First-principles data

Q: What does DFT-r2SCAN give for Ir2ZnGe (P4/mmm)?
A: The average Bader volume per Ir atom is 17.4 Å³, the average Bader volume per Zn atom is 9.8 Å³ and the average Bader volume per Ge atom is 10.7 Å³.

Q: What does r²SCAN+rVV10 give for C14H8I2 (C2/c)?
A: The minimum C–H interatomic distance is 1.08 Å, the d_NN(C–C) is 1.37 Å and the minimum C–I interatomic distance is 2.11 Å.

Task: estimate the DFT-r2SCAN result for Ga3CuPd4Sr2 (P-4m2).
Answer: shear modulus 18.5 GPa, modulus of elasticity 51.9 GPa, Poisson's ratio 0.40, mass density 7.42 g cm⁻³, B 87.6 GPa and universal anisotropic index 1.4

Task: estimate the DFT-r2SCAN result for Ba4ZrRu3O12 (R-3m).
Answer: shear modulus 45.2 GPa, modulus of elasticity 122 GPa, Poisson's ratio 0.35, mass density 6.70 g cm⁻³, B 131 GPa and universal anisotropic index 2.1

Task: estimate the DFT-r2SCAN result for AgBa2Ge (P21/m).
Answer: calculated band gap 0.00 eV

Task: estimate the DFT-r2SCAN result for Nb3Al3C (Fd-3m).
Answer: minimum Nb–C interatomic distance 2.22 Å and d_NN(Al–Al) 2.58 Å

Q: What does DFT-r2SCAN give for Ta2LaO6 (C2/m)?
A: The N(E_F) is 0.064 per eV per atom.

Task: estimate the DFT-HSE06 result for C3H5CuIN3S (P21/c).
Answer: calculated band gap 3.73 eV

Q: What does r²SCAN+SOC give for InFe2Ti3 (P4/mmm)?
A: The total spin magnetisation (μ₀M_spin) is 0.12 T.

Q: What does DFT-r2SCAN give for TiNpLi2S4 (P2/m)?
A: The magnetic moment is 0.00 μB per atom.

Q: What does r²SCAN+rVV10 give for HfTl2Se3 (P21/m)?
A: The shear modulus is 18.1 GPa, the modulus of elasticity is 46.4 GPa, the Poisson's ratio is 0.28, the mass density is 8.22 g cm⁻³, the B is 34.6 GPa and the universal anisotropic index is 1.8.

Q: What does r²SCAN+rVV10 give for K3YBi2Se6 (C2/m)?
A: The number of 4p electrons per selenium atom in filled states is 4.9 and the occupied Se 4p band centre relative to the VBM is -1.54 eV.